Simulation summary

Crystal & Symmetry & Theory & Surface energy [J/m²] \\
\hline
orthorhombic cesium tungstate(101) slab & Pnma, No. 62 & r²SCAN & 0.21 \\